Calculated properties

Crystal  Symmetry  Case  Functional  Remark  Result
amorphous phase of InGaZnO$_4$ (3 K/ps quench)  -  O atom (bonded to 1 Ga and 3 Zn; 2.79 Å from the defect) at an O vacancy with one H 2.2 Å away (charge -1; as H on metal; the missing O was bonded to 2 Ga and 1 Zn; the metals nearest to the vacant site are Ga at 1.6 Å, Ga at 1.6 Å, Zn at 2.1 Å, Ga at 3.2 Å and Zn at 3.4 Å)  DFT-r2SCAN  not checked against measurements; a learned potential made the glass; metals trap two of the electrons, and in HSE06 such forms are almost never as stable as charge +1; without the cell's charged background, about 0.2 eV higher per unit of positive charge; with the core hole its sign may differ  initial-state chemical shift of the O 1s binding energy from its mean in the defect-free film 0.14 eV; initial-state O 1s core-level binding energy shift relative to the same atom in the defect-free structure -0.16 eV
amorphous In-Ga-Zn oxide (In:Ga:Zn = 2:3:1)  -  Ga atom (neighbours O at 1.83, 1.84 and 1.88 Å; H at 1.62 Å; nearest metal Ga at 3.02 Å; 1.62 Å from the defect) at an O vacancy holding one H (charge +1; as H on metal; the missing O was bonded to 1 In and 2 Ga; nearest metals Ga at 1.8 Å, In at 1.9 Å, Ga at 2.8 Å, Ga at 3.3 Å and Ga at 3.4 Å)  LAK on r2SCAN geometries  such values missed their lab check; a learned potential made the glass  nuclear quadrupole coupling constant C_Q of ⁷¹Ga 10.8 MHz; EFG tensor asymmetry 0.20
gas-phase dissociation PMe2Ph → PMe2 + Ph  -  -  CCSD(T)//ωB97X-D3(BJ)  not checked against measurements  bond dissociation energy D_0 3.62 eV
OH-terminated α-cristobalite SiO$_2$(101) with 4.9 OH nm⁻² as single silanols  -  reaction O-NbF4* + H2O → O-NbF3(OH)* + HF (co-reactant's ligand exchange; following O-H* + NbF5 → O-NbF4* + HF; the grafted Nb is bonded to one O and one OH of the surface), simulation cell of area 1.63 nm²  transition-state theory on RPBE//r2SCAN+rVV10  r2SCAN+rVV10 missed its lab check on barriers; the products lie above the transition state  base-10 logarithm of the forward reaction rate constant (s⁻¹) from the adsorbed complex at 400 °C 7.2
gaseous BCl2Br  -  name: bromodichloroborane  binary-encounter-Bethe (BEB) theory on G0W0 levels//ωB97X-D3(BJ)  this method missed its lab check  maximum total EI cross section 12.3 Å²
amorphous In-Zn oxide (In:Zn = 5:1)  -  O atom (neighbours In at 2.18 Å (which has 6 O), In at 2.25 Å (6 O), In at 2.25 Å (7 O), In at 2.28 Å (6 O)), defect-free, quenched sample 6, 1 eV broadening, energy scale calibrated to ZnO's measured peak  LAK with a full core hole on r2SCAN geometries  such values missed their lab check; a learned potential made the glass  leading-edge position of the O K-edge XAS at σ$_{abs}$ = 0.25 Mb 531.41 eV; centre of gravity of the oxygen K-edge X-ray absorption spectrum over 528–548 eV 538.37 eV; 1st peak energy in O K-XANES (of 3 peaks) 533.0 eV; photon energy of O K-edge absorption peak 2 of 3 538.4 eV; O K-edge absorption peak energy (3rd of 3 peaks) 543.4 eV
hydroxylated anatase TiO$_2$(001) surface (4.7 terminal OH/nm²)  -  O atom (in C9H21O6Ti; bonded to C and Ti; accepting an H bond from O; one of 3 alike) of the adsorbed product of the step O-Ti(OiPr)3* + O3 → O-Ti(OiPr)2(OCMe2-OOOH)* (earlier: Ti(OiPr)4 binds at O-H and loses OiPr as iPrOH), surface coverage 0.78 nm⁻²  HSE06 ΔSCF on r2SCAN+rVV10 geometries  not checked against measurements; the real surface's full reconstruction is left out; the product may have lower forms  ΔE$_B$(O 1s) relative to O bonded to C and Ti in the free TTIP molecule -0.09 eV
polar orthorhombic Hf$_{0.5}$Zr$_{0.5}$O$_2$ (space group 29) with cation-site Sr at 3.12% and compensating O vacancies on 1.56% of the O sublattice  -  (001) thin film, in-plane biaxial strain +2%, one Zr$_{16}$Hf$_{15}$SrO$_{63}$ quasirandom supercell, homogeneous ferroelectric switching along the Pbcm path in which O²⁻ penetrates the cation planes  r2SCAN+rVV10  -  cell volume per cation at the saddle point 33.62 Å3; theoretical band-gap energy (at the transition state) 3.5 eV
reactant complex of the gas-phase ligand exchange BH(CH3)2 + BH3 → BH2CH3 + BH2CH3  -  in the singlet electronic state  ωB97M-V//ωB97X-D3(BJ)  not checked against measurements  relative enthalpy at 298 K (vs. separated reactants) -136.4 kJ/mol
freestanding (111)-oriented ZrO$_2$ thin film 6 cation layers thick, cut from the ferroelectric orthorhombic Pca2_1 phase  -  polar axis c, 1 OH⁻ on the positive face and 1 H⁺ on the negative face, with 2 La for Zr and 1 O vacancy per 46 Å² cell, dopants in the outermost cation layer at the negative face  r2SCAN+rVV10  this method missed its lab check; includes a lasting rearrangement of the host; the doped film is only metastable with the dopants in the middle  La segregation energy with respect to the middle of the slab (negative values favour segregation) -1.118 eV per La
Ta  Im-3m  P trapped at a vacancy, P next to 14 Ta  DFT-r2SCAN  not checked against measurements  ZPE-uncorrected E$_{bind}$(P_i–vacancy) with attraction taken as positive 3.77 eV; vacancy trapping energy of interstitial phosphorus with zero-point correction (positive when trapping is favorable) 3.83 eV
Mo-site-doped 2H-MoS$_2$ (P63/mmc) with an atomic ratio Ru/(Mo + Ru) of 4.17% (7.7×10²⁰ cm⁻³)  -  bulk layered host, neutral dopants in periodic supercell geometry, lattice held at undoped r2SCAN+rVV10 values, site sym. mm2, w/o SOC  r2SCAN on r2SCAN+rVV10 geometries  not checked against measurements; another form is close in energy, and other methods may prefer it  E$_C$(doped) − E$_C$(undoped) with the host cores aligned -0.004 eV; unfolded spectral weight of the conduction band minimum 79 %; Ru-projected weight of the conduction-band edge 2.4 %
an extra H atom in amorphous Ta50C25N25  -  in one cell, at the most stable site, with nearby atoms Ta 1.95, Ta 1.96, C 2.51 Å away, without zero-point energy  PBEsol on rescaled r2SCAN geometries  not checked against measurements; a learned potential made the glass  solution energy per atom at the most stable site relative to H$_2$ gas -0.44 eV
gas-phase reaction Ir(C5Me5)(cod) → Ir(cod) + C5Me5  -  cod: 1,5-cyclooctadiene  a collision-limit estimate on r2SCAN-D4//PBE0-D3(BJ)  not checked against measurements  log10(k∞,max/s⁻¹) at 200 °C -28.2; log10(k∞,max/s⁻¹) at 300 °C -19.6; log10(k∞,max/s⁻¹) at 400 °C -13.6
aqueous conversion of [MoO2(C6H4O2)2]²⁻ (distorted octahedral, singlet, ligand bound by 4 phenolic O) to [MoO2(C6H4O2)(C6H5O2)(OH)]²⁻ (octahedral, singlet, ligand bound by 3 phenolic O, protonated at phenolic O)  -  balanced by liquid water; ligand, in any protonation state: catecholate  ωB97M-V/SMD//B3LYP-D4 with no outer waters  not checked against measurements  Gibbs energy change under standard-state conditions at 25 °C 31.5 kJ/mol
GaAl$_3$P$_4$  P$\bar{4}$3m  substitutional beryllium impurity at the aluminum site, chemically ordered alloy  DD-RSH-CAM + a hydrogenic model with r2SCAN's band mass  this method missed its lab check  ε(-/0) − E$_v$ 0.12 eV; E$_c$ − ε(-/0) 2.34 eV
RhAl  Pm$\bar{3}$m  K in solid solution, rich limits from the elemental reference phases or the onset of spontaneous vacancy formation, neglecting secondary compound phases  DFT-r2SCAN  this method missed its lab check; this route is in doubt  equilibrium E$_a$ for Al-vacancy-assisted diffusion from the ground-state site, Rh-rich 2.03 eV; equilibrium activation energy Q for diffusion via Al vacancies in the Al-rich limit, measured from its lowest-energy site 3.84 eV
rhombohedral LaAlO$_3$  -  substitutional chromium impurity at the aluminum site, overall spin moment 2 μB when the defect charge is +1, 3 μB when it is 0  DD-r2SCAN  such values missed their lab check  classical (Franck-Condon) emission energy for radiative electron capture at charge +1 3.59 eV; optical ionization energy (vertical) for electron detrapping from charge 0 5.63 eV; vertical luminescence energy for valence-band hole capture, initial defect charge 0 0.61 eV; vertical valence-band-to-defect transition energy, initial charge +1 2.65 eV
wurtzite AlN with Mg on 8.33% of the cation sites and Hf on 8.33% of the cation sites  -  (0001) film at +2% biaxial strain, one quasi-random Al40Mg4Hf4N48 cell, lowest unconstrained path found for polarization reversal in 48 formula units  HSE06 on r2SCAN+rVV10 geometries  not checked against measurements  energy barrier for polarization reversal 68.7 meV per formula unit
RhCl(PF3)2(a) → RhCl(PF3)(a) + PF3(a) on Rh(211) precovered with 7.3 × 10¹⁴ CO/cm²  -  slab area 1.78 × 10⁻¹⁴ cm² per cell  harmonic transition-state theory on optB88-vdW//rev-vdW-DF2  the same calculation in rev-vdW-DF2 missed its lab check on clean surfaces' barriers; it may split as it lands; may be too fast, as any rise to the separated fragments isn't counted  log10 of the forward rate coefficient in s⁻¹ at 200 °C 11.0; log10 of the forward rate coefficient in s⁻¹ at 300 °C 11.2; log10 of the forward rate coefficient in s⁻¹ at 400 °C 11.4
the reaction SiCH3* → CH3* + Si* on Si-terminated IrSi(011) (axes b < a < c) precovered with 12.7 Si per nm²  -  1.57 nm² cell  harmonic transition-state theory on RPBE//rev-vdW-DF2  the surface itself rearranges  log10 of the forward rate coefficient in s⁻¹ at 200 °C -4.4; log10 of the forward rate coefficient in s⁻¹ at 300 °C -1.4; log10 of the forward rate coefficient in s⁻¹ at 400 °C 0.8; base-10 logarithm of the per-site reverse rate constant in s⁻¹ at 300 °C and unit coverages -4.4
CO on bare t-W$_2$N(001) (β-Mo$_2$N structure type)  -  not dissociated, surface concentration 0.68E14 cm-2  r2SCAN+rVV10  the surface is metastable, as it has a lower form  total Bader charge summed over the adsorbate atoms, net of nuclear charge -0.43 e; Δφ upon adsorption 0.20 eV
ScAl  Pm-3m  Be on Al's site, rich limits set by the pure elements or spontaneous vacancies, ignoring other compounds  PBEsol on r2SCAN geometries  not checked against measurements  Be impurity formation energy in the Sc-rich limit, referenced to bulk Be -0.16 eV; Be impurity formation energy in the Al-rich limit, referenced to bulk Be 0.78 eV
Si(111) with adsorbed H covering the rest of the surface  -  band of the antisymmetric Si-H stretch of SiH2 bonded to Cl and Si (one mode per cell) at the reacting site after the step SiH2Cl2(g) → SiH2Cl* + Cl* (at two neighbouring top atoms (bare Si and bare Si)), simulation cell of 1.2 nm²  rev-vdW-DF2  the product may have lower forms  average interatomic distance in the bonds that stretch 1.494 angstrom